amorphous CaMgSi2O6, reaction Mg-O + HF → Mg-F + H-O of one molecule with one Mg-O bond, at one 1.92 Å bond picked as typical, with the attacked Mg bonded to 4 O, and the leaving O to 1 Si, 1 Mg and 1 Ca at angles of 128° and 133° to the bond, in the product | r2SCAN+rVV10 (remark: a learned potential made the glass; other bonds change too; the molecule falls apart with no barrier; the attacked bond doesn't fully break) | attacked-Mg Bader charge: 1.70 e | QTAIM charge of the leaving O atom: -1.53 e | Bader charge on the F atom of the molecule: -0.88 e | Bader charge q(H) of the transferred atom: 0.68 e